r²SCAN predicts that a defect pair of a silicon antisite on the hafnium site and nitrogen on the oxygen site (SiHf–NO) in zircon-type HfSiO4 (charge state -1) (remark: such values missed their lab check; the frozen core may make Si's shifts 10 to 20% too large) has an initial-state Si 2p binding-energy shift from the perfect crystal (one atom 0.9 Å from the defect's centre) of 1.60 eV, an initial-state Si 2p binding-energy shift from the perfect crystal (one atom 2.5 Å from the defect's centre) of -0.56 eV, an initial-state Si 2p binding-energy shift from the perfect crystal (one atom 3.2 Å from the defect's centre) of 0.02 eV, an initial-state Si 2p binding-energy shift from the perfect crystal (one atom 3.4 Å from the defect's centre) of -0.88 eV and an initial-state Si 2p binding-energy shift from the perfect crystal (one atom 4.7 Å from the defect's centre) of -0.56 eV.